Calculated properties

Within r2SCAN with HSE06's shift, amorphous Y55Zr18Nb15Ti12 oxide (remark: a learned potential made the glass) is found to have a calculated optical band gap E_g from the Tauc plot of 4.56 eV and a n at 633 nm of 2.114.
Ta0.5Ti0.2Te0.3O2.25 glass was studied in DFT-r2SCAN (remark: a learned potential made the glass), where its static dielectric constant equals 22.0.
Si0.53N0.39O0.08 glass (density 2.537 g/cm³) was studied in DFT-r2SCAN (remark: a learned potential made the glass), where its static dielectric constant equals 9.79.
Ta0.74Te0.26O2.37 glass was studied in r2SCAN with HSE06's shift (remark: a learned potential made the glass), where its calculated optical band gap E_g from the Tauc plot equals 4.35 eV and its n at 633 nm equals 2.118.
Within r2SCAN+rVV10, silicon-hydrogen glass (95 at.% Si and 5 at.% H, density 2.381 g/cm³) (remark: a learned potential made the glass) is found to have a Young's modulus E of 117 GPa, a mean bond length of 2.337 Å, an energy of formation ΔE_f of 0.255 eV per atom and a hydrostatic pressure of 2.8 GPa.
Within DFT-r2SCAN, Al0.43Ca0.25Si0.25B0.07O1.5 glass (remark: a learned potential made the glass) is found to have a static dielectric constant of 7.50.
amorphous Hf81Ti19 oxide was studied in DFT-r2SCAN (remark: a learned potential made the glass), where its static dielectric constant equals 21.6.
Within a learned potential, amorphous As23Te40Se37 is found to have a specific mass of 4.940 g/cm^3, a total atomic number density of 30.51 atoms/nm³ and a mean coordination number of 2.298.
Within r2SCAN with HSE06's shift, amorphous Ge41Se30Te29 (remark: a learned potential made the glass; this method failed a lab check: Tauc gap, between like materials) is found to have a calculated optical band gap E_g from the Tauc plot of 0.686 eV.
amorphous Si oxynitride with 78% N was studied in DFT-r2SCAN (remark: a learned potential made the glass), where its static dielectric constant equals 7.36.
non-crystalline Fe0.48Co0.26Nb0.14Y0.12 was studied in DFT-r2SCAN (remark: a learned potential made the glass), where its gravimetric density equals 7.440 g/cm^3, its mean coordination number equals 12.3, its mean bond length equals 2.742 Å and its energy of formation ΔE_f equals 0.0999 eV per atom.
amorphous Al57Y33Hf10 oxynitride with 41% N was studied in DFT-r2SCAN (remark: a learned potential made the glass), where its static dielectric constant equals 15.1.
Within DFT-r2SCAN, In0.88Si0.12O1.56 glass (remark: a learned potential made the glass) is found to have a static dielectric constant of 14.5.
Si0.68Zr0.2Al0.07Sr0.05O1.91 glass was studied in r2SCAN with HSE06's shift (remark: a learned potential made the glass), where its calculated optical band gap E_g from the Tauc plot equals 6.08 eV and its n at 633 nm equals 1.626.
Within r2SCAN with HSE06's shift, hafnium aluminum oxynitride glass (Al/(Hf+Al) = 0.28, N/(N+O) = 0.5) (remark: a learned potential made the glass) is found to have a calculated optical band gap E_g from the Tauc plot of 3.56 eV and a n at 633 nm of 2.346.
Within r2SCAN with HSE06's shift, amorphous Ta90Si10 oxide (remark: a learned potential made the glass) is found to have a calculated optical band gap E_g from the Tauc plot of 4.75 eV and a n at 633 nm of 2.051.